Simulation summary

gas-phase ion-pair formation e⁻ + SiF2(OSiMe3) → SiF2⁻ + OSiMe3⁺ (rearranged) + e⁻ | B2GP-PLYP-D3(BJ)//ωB97X-D3(BJ) (remark: not checked against measurements) | 0 K thermochemical threshold energy: 9.46 eV
the gas-phase ion-pair formation e⁻ + GaCl2(NMe2) → GaCl2⁻ + NMe2⁺ + e⁻ | ωB97M-V//ωB97X-D3(BJ) (remark: not checked against measurements; a ground state's spin is unsure; the ion is taken intact, though it has a lower isomer) | 0 K thermochemical threshold energy: 8.84 eV
gas-phase dissociative electron attachment e⁻ + EtCHO → CH3CH2CO + H⁻, parent molecule: propanal | r2SCAN-D4//ωB97X-D3(BJ) (remark: not checked against measurements) | 0 K thermochemical threshold energy: 2.94 eV
gas-phase ion-pair formation e⁻ + PdCp(NH2) → PdCp⁺ + NH2⁻ + e⁻ | r2SCAN-D4//ωB97X-D3(BJ) (remark: not checked against measurements) | 0 K thermochemical threshold energy: 8.66 eV
gas-phase DI process e⁻ + CHF=CH → 2e⁻ + C2H2⁺ + F, parent molecule: 2-fluorovinyl radical | PBE0-D3(BJ)//ωB97X-D3(BJ) (remark: not checked against measurements) | 0 K thermochemical threshold energy: 13.34 eV
the gas-phase dissociative electron attachment e⁻ + SiH3CH2SiH2Me → CH3SiH2CH2SiH2⁻ + H, parent molecule: 1,3-disilabutane | ωB97M-V//ωB97X-D3(BJ) (remark: not checked against measurements) | 0 K thermochemical threshold energy: 2.45 eV
gas-phase ion-pair formation e⁻ + OsMe4 → OsMe3⁺ + CH3⁻ + e⁻ | r2SCAN-D4//ωB97X-D3(BJ) (remark: not checked against measurements) | 0 K thermochemical threshold energy: 9.97 eV
the gas-phase dissociative ionization e⁻ + MoF3Cl → MoF2Cl⁺ + F + 2 e⁻ | PBE0-D3(BJ)//ωB97X-D3(BJ) (remark: not checked against measurements) | 0 K thermochemical threshold energy: 13.74 eV
gas-phase ion-pair dissociation e⁻ + GeCl(NH2) → Ge(NH2)⁺ + Cl⁻ + e⁻ | ωB97M-V//ωB97X-D3(BJ) (remark: not checked against measurements) | 0 K thermochemical threshold energy: 7.37 eV
electron-impact ion-pair formation from gas-phase MgCl(NH2) yielding MgCl⁺ and NH2⁻ | r2SCAN-D4//ωB97X-D3(BJ) (remark: not checked against measurements) | 0 K thermochemical threshold energy: 10.56 eV
the gas-phase dissociative electron attachment e⁻ + tBuF → tBu + F⁻, parent molecule: tert-butyl fluoride | PBE0-D3(BJ)//ωB97X-D3(BJ) (remark: not checked against measurements) | 0 K thermochemical threshold energy: 1.53 eV
dissociative electron attachment to gas-phase RuO2(OH)2 yielding O⁻ and RuO(OH)2 | ωB97M-V//ωB97X-D3(BJ) (remark: not checked against measurements; unsure, as CCSD(T) disagrees; a ground state's spin is unsure) | 0 K thermochemical threshold energy: 2.33 eV